First-principles data

crystal, system, functional, remark, result
a shorted capacitor of monoclinic (P21/c) ZrO2 (001) between Ir(110) electrodes, "8 cation planes thick, clamped to the polar phase's lattice, twofold axis a along the polar phase's long axis, fcc Ir strained to fit the film, abrupt single-domain model", PBEsol on r2SCAN+rVV10 geometries, not checked against measurements, ΔE vs. the same capacitor with a polar film -43 meV per formula unit; energy relative to the polar capacitor attributable to the two interfaces plus the field 0.03 J m⁻²
shorted capacitor of monoclinic (P21/c) Hf0.5Zr0.5O2 (001) between RuAl(110) electrodes, "8 cation planes thick, ordered alloy, clamped to the polar phase's lattice, twofold axis a along the polar phase's long axis, CsCl-type RuAl strained to fit the film, abrupt single-domain model", spin-polarized r2SCAN+rVV10 on geometries relaxed without spin, not checked against measurements, ΔE vs. the same capacitor with a polar film -21 meV per formula unit